DFT results

ZnSiCS (R3m) was studied in PET-OMat-S (machine-learned potential), where its single-crystal elastic constant C44 equals 71.15 GPa, its Poisson's ratio (Hill) equals 0.213, its isotropic aggregate V_P equals 7.782 km/s, its transverse elastic wave velocity in the polycrystal equals 4.700 km/s and its θ_D from elastic constants equals 638.2 K.
Within DFT-PBEsol, the Ge3Sn (11-20) surface (P3m1) (4.2 Å film, hydrogen-capped) is found to have an ionization energy of 5.34 eV.
Within PW91, the (110) surface of SnSe2 (I-42d) (17.8 Å film) (remark: doubtful: it includes the strain energy of another functional's geometry) is found to have a surface energy per unit area of 0.43 J/m².
Within PBE+D3, CdIn (P4/nmm) (remark: doubtful: it includes the strain energy of another functional's geometry) is found to have a formation energy of 0.00 eV atom⁻¹.
Within GW (G0W0 from PBE), C (carbon) (Fd-3m) is found to have a calculated E_gap of 5.44 eV. Experimentally, it has a band gap of 5.3 eV (diamond, 300 K).
Ge3Sn3N8 (P-6) was studied in DFT-PBEsol (remark: doubtful), where its m_h* (harmonic average over directions) equals 1.819 m_e.
Ta at the Ti position (TaTi) in TiSiO4 (titanium orthosilicate) (C2) (1 in 6) was studied in SevenNet-0 (machine-learned potential), where its substitution energy E_sub equals 1.15 eV.
SnSc2PbO6 (R3) was studied in SevenNet-0 (machine-learned potential), where its incompressibility equals 133 GPa.
Co at the Ni position (CoNi) in Ni2HfSi2 (I4/mmm) (1 in 10) was studied in MACE-MPA-0 (machine-learned potential), where its substitution energy E_sub equals 0.06 eV.
Within HSE06@PBE, the (11-20) surface of LaAgZnAs2 (P3m1) (6.4 Å film) is found to have an electron affinity (EA) of 3.13 eV.
A 2D sheet of GeSSe (P3m1) (3 layers) was studied in hybrid DFT (HSE06) (remark: doubtful: the step to a band edge, which was taken from another method's bands, may not hold here), where its calculated E_gap equals 0.46 eV.
the BAlAsSb (11-20) surface (R3m) (3.9 Å film) was studied in DFT (r2SCAN), where its electron affinity (EA) equals 3.97 eV.
Within DFT (r2SCAN), BaSrAlGa7 (Cm) (remark: doubtful: it includes the strain energy of another functional's geometry) is found to have an energy of mixing ΔE_mix (reference states: BaSrGa8 and BaSrAl8, both in space group C2/m) of -12.86 meV atom⁻¹.
Within revPBE, a film with its surfaces parallel to the (110) planes of CoGa (about 12 Å thick, with Hf for the outermost Ga) is found to have a N(E) within ~0.2 eV of E_F of 0.641 states/eV per atom, a spin polarization around the Fermi energy of -3.15 % and a largest atomic spin magnetic moment of 0.150 Bohr magnetons.
Within DFT-PBEsol, the Pb2Pd (101) surface (I4/mcm) (6.7 Å film) is found to have a work function Φ of 4.01 eV.
Within DFT (r2SCAN), Cd at the In position (CdIn) in InScSi2O7 (C2) (1 in 4) is found to have a substitution energy E_sub of 3.32 eV.